Calculated properties

r²SCAN+rVV10 predicts that WSi2N4 on ZrNBr has a binding energy of 17.4 meV/Å², a spacing of 3.37 Å and an interface dipole of -0.0287 eV.